First-principles data

Calculations on Al3Li alloyed with 3% Be occupying Li sites with PBE yield an anti-phase boundary (APB) energy on the primary slip plane of 109 mJ/m², a cross-slip plane antiphase boundary energy of 50 mJ/m² and a relative lattice constant change Δa/a due to the solute of -0.385 %.